Simulation summary

* Ba2ZrO2Se2 (space group I4/mmm), lattice fixed to that of Sr2ZrO2Se2: DD-RSH-CAM+SOC calculated bandgap energy 2.54 eV